Computed values

At the rev-vdW-DF2 on r2SCAN+rVV10 geometries level, one H2O molecule in SiO₂ (amorphous, low density) (bottleneck of one cell, ring = 9 Si + 9 O, d(bottleneck center–nearest atom) = 2.33 Å in the unperturbed host, guest–host d_min = 1.86 Å for H···O) (remark: not checked against measurements; the glass is a bond-switching model) shows an ETS − E_gas for permeation (TS: highest point of the easiest path through the glass, gas: free-gas reference state) of 0.09 eV and a diffusion barrier (highest point on the lowest-barrier path through the glass, relative to the lowest-energy site) of 0.44 eV.
At the rev-vdW-DF2 on r2SCAN+rVV10 geometries level, one HF molecule in organosilicate glass (SiCOH) with CH3/Si = 2/3 (Si₂₇C₁₈O₄₅H₅₄ model) (at the migration bottleneck of one glass model, centred 2.19 Å from the nearest atom before gas insertion, tightest contact 1.87 Å from guest H to host H) (remark: not checked against measurements; the glass is a bond-switching model; a lower path may be missing) shows an ETS − E_gas for permeation (TS: highest point of the easiest path through the glass, gas: free-gas reference state) of -0.15 eV and a diffusion barrier (highest point on the lowest-barrier path through the glass, relative to the lowest-energy site) of 0.41 eV.